Computed values

4H-SiC, substitutional Al impurity at the Si site neighboring a substitutional Be impurity at the Si site, 4H polytype, charge -1, spin 1, on the hexagonal site of Si and the hexagonal site of Si, about C1 symmetry, nucleus: C with 3 Si at 1.85 to 1.87 Å and 1 Al at 2.01 Å, 5.46 Å from the atom with the most spin by PBEsol on HSE06 geometries (remark: the ground state is unsure) -> carbon-13 contact hyperfine coupling 5.05 MHz, axial component b of the carbon-13 hyperfine tensor (A∥ = a + 2b) 5.22 MHz, local spin population from Voronoi analysis 0.109 electrons
C (Fd-3m), Mo on C's site, charge -1, spin 1/2, about D2d symmetry, nucleus: C with 4 C at 1.50 to 1.56 Å, 2.57 Å from the atom with the most spin, mean of 4 alike by r2SCAN on HSE06 geometries (remark: in a test radical the isotropic part was over 25% off the all-electron value) -> carbon-13 contact hyperfine coupling 52.8 MHz, axial component b of the carbon-13 hyperfine tensor (A∥ = a + 2b) 2.34 MHz